Computed values

At the r2SCAN meta-GGA level, TiV₂C₂ in #71 shows a bulk modulus K of 213 GPa.
At the r2SCAN meta-GGA level, Zr₄Zn₂O in #12 shows a mass per unit volume of 6.92 g/cm3, an E_hull (compound itself excluded from the hull) of 26 meV/atom, a cohesive energy of the solid of 5.10 eV per atom and an electronic density of states at the Fermi level N(EF) of 0.87 per eV per atom.